{"formula": "iPrOH adsorbed on bare Ru(0001)", "case": "molecularly adsorbed at 0.99 per nm²", "xc": "rev-vdW-DF2", "shortest bond from adsorbate O to surface Ru [Å]": 2.25}